First-principles data

Formula  Symmetry  Case  Method  Remark  Result
clean cobalt (0001) surface  -  ordered monolayer of the alkyne C12H5F17 (R-C≡CH → RCC* + ½ H2, R = 1H,1H,2H,2H-perfluorodecyl)  r2SCAN+rVV10 on rev-vdW-DF2 geometries  this kind of calculation missed its lab check  packing density with the lowest energy per molecule (out of 2.72, 3.17 and 3.81) 3.17 molecules/nm²
the gas-phase dissociative ionization e⁻ + Mn(CF3)(CO)5 → Mn(CO)5 + CF3⁺ + 2 e⁻  -  -  PBE0-D3(BJ)//ωB97X-D3(BJ)  not checked against measurements  thermochemical threshold energy at 0 K 11.26 eV
an O vacancy with added Cl near the interface of monoclinic HfO2(001) on amorphous SiO2  -  0.2 Å into the monoclinic HfO2 from interface 1  hybrid DFT (HSE06)  one site in one model; the defect moves or rebonds away from this site; its depth differs with its charge; this method missed its lab check  isotropic Hf-177 hyperfine coupling of the atom with the most spin (charge state 0) 220.4 MHz
rutile GeO2  P42/mnm  substitutional manganese on the germanium site (Mn_Ge), charge -1, spin 2, about D2h symmetry, nucleus: Ge with 6 O at 1.87 to 1.93 Å, 3.41 Å from the atom with the most spin, mean of 4 alike  hybrid DFT (HSE06)  the isotropic part lacks core polarization  isotropic ⁷³Ge hyperfine coupling a -1.11 MHz; axial ⁷³Ge hyperfine coupling b (A∥ = a + 2b) -0.09 MHz